When a Mn substitutional on Ti (MnTi) in C1 N1 Nb1 Ti1 (R3m, No. 160) (1 out of 7) is calculated with PBE, the lattice constant a is 3.086 Å, the lattice constant c is 15.20 Å, the mean distance from the doped site to its 6 nearest neighbours is 2.183 Å and the change in volume per atom is -0.445 %.
We ran r²SCAN on Y2Sc2InN5 (R3m) and found that its lattice constant a is 3.335 Å and its lattice constant c is 40.36 Å.
We ran PBEsol on an As substitutional on P (AsP) in zinc blende gallium monophosphide (1 out of 16) and found that its lattice constant a is 5.449 Å, its mean distance from the doped site to its 4 nearest neighbours is 2.424 Å and its change in volume per atom is 0.833 %.
We ran LDA on the Ir-Pt-Au compound IrPtAu<sub>2</sub> (P-6m2, No. 187) and found that its lattice constant a is 2.744 Å, its lattice constant c is 9.487 Å, its density is 20.96 g/cm³, its mean distance to the nearest neighbour is 2.744 Å and its shortest distance between two atoms is 2.744 Å.
Measurements on ZrS2 (phase not stated) find a density of 3.87 g/cm³ (hexagonal). We ran r²SCAN on ZrS2 (P21/c) and found that its lattice constant a is 6.163 Å, its lattice constant b is 6.409 Å, its lattice constant c is 6.384 Å, its density is 4.151 g/cm³, its mean distance to the nearest neighbour is 2.547 Å and its β of the conventional cell is 99.73 °.
When an Ag substitutional on Zn (AgZn) (site 1 of 2) in monoclinic zinc diphosphide (dopant: Ag, 6.25%) is calculated with PBE, the lattice constant a is 8.965 Å, the lattice constant b is 7.339 Å, the lattice constant c is 7.551 Å, the mean distance from the doped site to its 4 nearest neighbours is 2.479 Å and the change in volume per atom is 0.384 %.
When Se7 Te1 W4 (P3m1, No. 156) is calculated with r2SCAN+rVV10, the lattice constant a is 3.333 Å and the lattice constant c is 26.61 Å.
When molybdenum mononitride (P6<sub>3</sub>/mmc, No. 194) (biaxially strained by -0.8% in the (0001) plane) is calculated with PBEsol, the lattice constant a is 2.809 Å and the lattice constant c is 11.35 Å.
When the Pt-Ag compound PtAg (P-6m2, No. 187) is calculated with PBE, the lattice constant a is 2.810 Å, the lattice constant c is 4.814 Å, the density is 15.28 g/cm³, the mean distance to the nearest neighbour is 2.810 Å and the shortest distance between two atoms is 2.810 Å.
When the manganese nickel gold antimonide Mn<sub>2</sub>NiAuSb<sub>2</sub> (R3m, No. 160) is calculated with PBEsol, the lattice constant a is 4.281 Å and the lattice constant c is 21.33 Å.
We ran PBEsol on Al1 As1 Au1 Br1 (Cc, No. 9) and found that its lattice constant a is 9.513 Å, its lattice constant b is 9.120 Å and its lattice constant c is 6.441 Å.
We ran r²SCAN on Zn substituting for Ga (4-fold site) in Ga3Te4 (Fd-3m) (8.33% Zn) and found that its lattice constant a is 11.70 Å, its mean distance from the doped site to its 4 nearest neighbours is 2.661 Å and its change in volume per atom is -0.685 %.